{"formula": "TiVB₂", "sg": "C2/m, no. 12", "case": "superlattice with 4/4 periodicity", "xc": "PET-OMAD-S (machine-learned potential)", "volume [Å³ per atom]": 9.6}
{"formula": "Hf₂Ti₂PdCu", "sg": "Cmmm, no. 65", "case": "superlattice with 1/1 periodicity", "xc": "r2SCAN meta-GGA", "mean distance from Ti to its 12 nearest neighbours [Å]": 2.934}
{"formula": "wurtzite ZnO", "sg": "P6₃mc, no. 186", "xc": "r2SCAN meta-GGA", "calculated band gap [eV]": 1.24, "measured": "band gap = 3.2 eV (wurtzite)"}
{"formula": "ScHfN2", "sg": "P4/mmm", "xc": "r²SCAN+rVV10", "density of states within about 0.4 eV of the Fermi level [states/eV per atom]": 0.208}
{"formula": "ScBi", "sg": "P6₃/mmc, no. 194", "xc": "DFT (PBEsol)", "formation energy [eV per atom]": -0.74}
{"formula": "BaAlSnH", "sg": "P3m1, no. 156", "xc": "r2SCAN meta-GGA", "hole mass (harmonic mean over directions) [m_e]": 0.225}
{"formula": "BaGa₃Al", "sg": "I4mm, no. 107", "xc": "MACE-MPA-0 (machine-learned potential)", "volume [Å³ per atom]": 23.3}
{"formula": "Ba₂ScBiN₆", "sg": "P4/mmm, no. 123", "case": "superlattice with 2/2 periodicity", "xc": "r2SCAN meta-GGA", "density of states within about 0.4 eV of the Fermi level [states/eV per atom]": 1.008}
{"formula": "KBaSb", "sg": "P63/mmc", "xc": "HSE06 hybrid DFT", "volume [Å³ per atom]": 39.1}
{"formula": "Co6AlGa", "sg": "P4/nmm", "case": "2 + 2 superlattice", "xc": "DFT (PBEsol)", "calculated band gap [eV]": 0.00}
{"formula": "SrCaMo2O8", "sg": "I-4", "case": "1 + 1 superlattice", "xc": "r2SCAN meta-GGA", "density [g/cm³]": 4.473, "mean distance to the nearest neighbour [Å]": 1.902, "lattice constant a [Å]": 5.332, "lattice constant c [Å]": 11.69, "mean distance from Sr to its 8 nearest neighbours [Å]": 2.562, "mean distance from Ca to its 8 nearest neighbours [Å]": 2.500}
{"formula": "CaMnO2", "sg": "Pmmn", "case": "2 + 2 superlattice", "xc": "r2SCAN meta-GGA", "mean distance from Mn to its 6 nearest neighbours [Å]": 2.268}
{"formula": "BaCuSi2", "sg": "Cmcm", "xc": "r2SCAN meta-GGA", "formation energy [eV per atom]": -0.28}
{"formula": "In₃GaTeSeS₂", "sg": "Pm, no. 6", "case": "superlattice with 1/1 periodicity", "xc": "PBEsol+D3", "remark": "doubtful: it includes the strain energy of another functional's geometry", "formation energy [eV per atom]": -0.49}
{"formula": "γ-MoC", "sg": "P6̄m2, no. 187", "xc": "WC", "remark": "doubtful: it includes the strain energy of another functional's geometry", "formation energy [eV per atom]": -0.23, "measured": "formation enthalpy = -8.4 kJ/mol (simple hexagonal, 298 K)"}
{"formula": "Zn4S2TeSe", "sg": "P2221", "case": "2 + 2 superlattice", "xc": "Stillinger-Weber (force field)", "bulk modulus [GPa]": 84}
{"formula": "Ca2In2S5", "case": "sheet", "xc": "HSE06+D3", "lattice constant a [Å]": 4.008, "mean distance to the nearest neighbour [Å]": 2.544, "height between the outermost atoms [Å]": 13.15}
{"formula": "Mg₂TaPt₃", "sg": "P4/mmm, no. 123", "xc": "r²SCAN+SOC", "density of states within about 0.4 eV of the Fermi level [states/eV per atom]": 0.407}
{"formula": "Ti₂Pt", "sg": "I4/mmm, no. 139", "xc": "EAM (force field)", "bulk modulus [GPa]": 148}
{"formula": "CaMg2Se3", "sg": "P-3m1", "xc": "r2SCAN meta-GGA", "calculated band gap [eV]": 2.88}
{"formula": "IrGe", "sg": "P6₃/mmc, no. 194", "xc": "DFT (PBEsol)", "elastic constant C33 [GPa]": 440.3, "elastic constant C44 [GPa]": 122.1, "highest zone-centre vibration of the computed cell [cm⁻¹]": 220.0, "Poisson's ratio (Hill average)": 0.347, "longitudinal speed of sound in a polycrystal [km/s]": 4.721, "transverse speed of sound in a polycrystal [km/s]": 2.288}
{"formula": "Cu₂TlInSe₄", "sg": "I4̄, no. 82", "case": "superlattice with 1/1 periodicity", "xc": "HSE06 hybrid DFT", "remark": "doubtful: it includes the strain energy of another functional's geometry", "formation energy [eV per atom]": -0.46}
{"formula": "HoGa₂", "sg": "Fd3̄m, no. 227", "xc": "BEEF-vdW", "remark": "doubtful: the cell isn't fully relaxed", "net magnetic moment [μB per atom]": 1.15}
{"formula": "Co₄Mn₂GaSi", "sg": "P4/nmm, no. 129", "case": "superlattice with 2/2 periodicity", "xc": "r2SCAN meta-GGA", "calculated band gap [eV]": 0.00}
{"formula": "TiFeIrGa", "sg": "F4̄3m, no. 216", "xc": "PET-OMat-S (machine-learned potential)", "volume [Å³ per atom]": 13.5}
{"formula": "Cr2Co", "sg": "Fd-3m", "xc": "TM", "remark": "doubtful: it includes the strain energy of another functional's geometry", "formation energy [eV per atom]": 0.34}
{"formula": "CoPdGe2", "sg": "P21/c", "case": "2 + 2 superlattice", "xc": "HSE06 hybrid DFT", "remark": "doubtful: it includes the strain energy of another functional's geometry", "formation energy [eV per atom]": -0.27}
{"formula": "SbGaSe₂Te", "sg": "R3m, no. 160", "xc": "PET-OMAD-S+D3(BJ) (machine-learned potential)", "volume [Å³ per atom]": 26.4}
{"formula": "Cd2SiGeN4", "sg": "I-4", "case": "1 + 1 superlattice", "xc": "DFT-LDA", "mean electron effective mass [electron masses]": 0.23}
{"formula": "Sr₂AlInBi₄", "sg": "P4/mmm, no. 123", "case": "superlattice with 1/1 periodicity", "xc": "r²SCAN+D4", "calculated band gap [eV]": 0.00}
{"formula": "CsAuHgSe2", "sg": "Cmme", "xc": "HSE06 hybrid DFT", "volume [Å³ per atom]": 33.2}
{"formula": "W₂B₃", "sg": "Cmcm, no. 63", "xc": "BLYP", "remark": "doubtful: it includes the strain energy of another functional's geometry", "formation energy [eV per atom]": -0.02}